Calculated properties

With PBEsol, we obtain for Ga2AlPAs2 (space group P3m1, trigonal) (-0.75% biaxial strain in the (11-20) plane) (remark: doubtful) an electron effective mass m* of 0.07 m_e. Calculations on scandium orthoaluminate (ScAlO3) (space group C2/m, monoclinic) (on the lattice of ScGaO3) with PBE yield an electron effective mass m* of 1.44 m_e. With revPBE+D3(BJ), we obtain for monoclinic CDP (space group P2_1/m, monoclinic) (+0.75% biaxial strain in the (001) plane) an electron effective mass m* of 0.48 m_e. With rev-vdW-DF2, we obtain for ZrSn2S6 (space group C2/m, monoclinic) (-0.75% biaxial strain in the (001) plane) an electron effective mass m* of 0.71 m_e. With RPBE, we obtain for hafnium titanate (HfTiO4) (space group I-4m2, tetragonal) (+1% biaxial strain in the (110) plane) (remark: doubtful) an electron effective mass m* of 0.85 m_e. With PBEsol, we obtain for ScInN2 (space group P3m1, trigonal) an electron effective mass m* of 0.20 m_e. Calculations on double perovskite caesium silver indium bromide (space group Fm-3m, cubic) with PBE+D3 (remark: doubtful: the gap is so narrow that the bands may be inverted) yield an electron effective mass m* of 0.16 m_e. Calculations on Al2B4N3P3 (space group Amm2, orthorhombic) with r2SCAN+rVV10 yield an electron effective mass m* of 0.64 m_e. Calculations on In2GeHfO7 (space group Cm, monoclinic) with PBEsol yield an electron effective mass m* of 0.36 m_e. With PBE, we obtain for SnSi3O8 (space group C2, monoclinic) (at 5 GPa) an electron effective mass m* of 0.62 m_e. With PBE+D3(BJ), we obtain for InAl2N3 (space group Immm, orthorhombic) (on the lattice of GaAl2N3) an electron effective mass m* of 0.37 m_e. Calculations on tetragonal barium titanium oxide (space group P4mm, tetragonal) (-2.4% biaxial strain in the (110) plane) with PBEsol yield an electron effective mass m* of 0.59 m_e. When BaTiO3 (P4mm) is measured, the electron mass is 6.5 m_e (n-type). Calculations on aluminium oxide (Al2O3) (space group Pnnm, orthorhombic) with PBE yield an electron effective mass m* of 0.45 m_e. With PBEsol, we obtain for Y3Sc2GaN6 (space group P3m1) (+0.8% biaxial strain in the (11-20) plane) (remark: doubtful: the gap is so narrow that the bands may be inverted) an electron effective mass m* of 0.23 m_e. With r2SCAN, we obtain for SiGe5N8 (space group Pm) an electron effective mass m* of 0.29 m_e. Calculations on PbMgFeH6 (space group F-43m, cubic) with PBEsol yield an electron effective mass m* of 0.76 m_e. With PBEsol, we obtain for sodium bismuth disulfide (NaBiS2) (space group I4_1/amd, tetragonal) (+2% biaxial strain in the (001) plane) an electron effective mass m* of 0.15 m_e. Calculations on TiWO5 (space group Pm, monoclinic) (at 7.5 GPa) with PBE (remark: doubtful) yield an electron effective mass m* of 0.65 m_e. Calculations on ScAlN2 (space group Cm, monoclinic) (-3% uniaxial strain along [001]) with r2SCAN yield an electron effective mass m* of 0.81 m_e. Calculations on SnSiO4 (space group Cc, monoclinic) with PBEsol yield an electron effective mass m* of 0.54 m_e. Calculations on Cr4S3Se3 (space group R3, rhombohedral) (-0.8% uniaxial strain along [0001]) with PBEsol (remark: doubtful: the gap is so narrow that the bands may be inverted) yield an electron effective mass m* of 0.25 m_e. Calculations on a two-dimensional crystal of aluminium monoselenide (AlSe) with PBEsol (remark: doubtful) yield an electron effective mass m* of 0.50 m_e. Calculations on Li7NbO6 (space group R3) (-1% biaxial strain in the (0001) plane) with r2SCAN yield an electron effective mass m* of 2.71 m_e. With LDA, we obtain for Al6Sb5As (space group Pm, monoclinic) (-1.5% uniaxial strain along [100]) an electron effective mass m* of 0.14 m_e.